Simulation summary

HSE06 (partly with r2SCAN force constants) + T-matrix and Boltzmann transport predicts that substitutional germanium (GeSi) in Si-I (neutral charge state, defect density 1×10²⁰ cm⁻³) (remark: the same calculation in r2SCAN missed its lab check) has a mean phonon-defect scattering rate from the mass change alone (1 THz) of 0.071 ns⁻¹, a mean phonon-defect scattering rate from the mass change alone (1.5 THz) of 0.43 ns⁻¹, a mean phonon-defect scattering rate from the mass change alone (2 THz) of 1.8 ns⁻¹, a mean phonon-defect scattering rate from the mass change alone (3 THz) of 35 ns⁻¹, a mean phonon-defect scattering rate from the mass change alone (4 THz) of 80 ns⁻¹ and a mean phonon-defect scattering rate from the mass change alone (6 THz) of 38 ns⁻¹.

LAK on r2SCAN geometries gives an In atom (neighbours O at 2.11, 2.13, 2.16, 2.16, 2.17 and 2.33 Å; nearest metal Zn at 3.11 Å; 2.46 Å from the defect) at interstitial H (charge +1; as a hydroxyl; nearest metals In at 2.4 Å, In at 2.5 Å, In at 2.6 Å, Ga at 3.1 Å and In at 3.1 Å) in amorphous oxide with a metal composition of In:Ga:Zn = 3:1:1 (remark: such values missed their lab check, which had only other elements; a learned potential made the glass) a quadrupole coupling C_Q of ¹¹⁵In of -150 MHz and a field-gradient asymmetry η of 0.70.